Simulation summary

Compound  System  Theory  Remark  Result
α-cristobalite SiO2(101) with a surface OCH3 density of 4.9 nm⁻²  MoCl5 adsorbed, lateral cell area 1.63 nm², under 10 Pa of gas  transition-state theory on r2SCAN+rVV10  not checked against measurements  log10 θeq of the intact molecule at 250 °C, neglecting reactions -6.7
W(110) with a (2×1) overlayer of 0.5 ML O in threefold hollow sites  MoCl5 adsorbed on a full inhibitor layer of (dimethylamino)trimethylsilane (bound by SiMe3(NMe2) → SiC3H9* + C2H6N*; 1.2 per nm²), less one molecule per cell,, lateral cell area 1.70 nm², under 10 Pa of gas  transition-state theory on rev-vdW-DF2//r2SCAN+rVV10  not checked against measurements; with estimated vibrations  log10 θeq of the intact molecule at 400 °C, neglecting reactions 0.0
clean amorphous HfO2  tetrakis(dimethylamido)hafnium adsorbed on a full inhibitor layer of (dimethylamino)trimethylsilane (bound by SiMe3(NMe2) → SiC3H9* + C2H6N*; 0.8 per nm²), lateral cell area 1.19 nm², under 10 Pa of gas  transition-state theory on HSE06-D3(BJ)//r2SCAN+rVV10  not checked against measurements; one patch of a glass that a learned potential made; with estimated vibrations  log10 θeq of the intact molecule at 250 °C, neglecting reactions -2.3
bare Ru(0001)  bis(ethylcyclopentadienyl)ruthenium adsorbed on a full inhibitor layer of imidazole (bound by imidazole → C3H3N2* + ½ H2; 4.4 per nm²), less one molecule per cell,, 1.57 nm² cell, gas at 10 Pa  transition-state theory on r2SCAN+rVV10  not checked against measurements; with estimated vibrations  log10 θeq of the intact molecule at 250 °C, neglecting reactions -5.1
O-terminated TiN(111) with 1 ML O on the sites of the next N layer and H on 1/3 of the O atoms  bis(tert-butylimido)bis(dimethylamido)molybdenum adsorbed, lateral cell area 1.62 nm², under 10 Pa of gas  transition-state theory on optB88-vdW//r2SCAN+rVV10  not checked against measurements  log10 θeq of the intact molecule at 250 °C, neglecting reactions -1.9
Cu(111) (clean surface)  bis(2,4-dimethylpentadienyl)ruthenium adsorbed, lateral cell area 1.48 nm², under 10 Pa of gas  transition-state theory on rev-vdW-DF2//r2SCAN+rVV10  this method missed its lab check on desorption  log10 θeq of the intact molecule at 250 °C, neglecting reactions -5.5